DFT results

| Crystal | Space group | Functional | Cell volume per atom [Å3/atom] |
|---|---|---|---|
| Mn2MoGa | I4/mmm | DFT (r2SCAN) | 14.3 |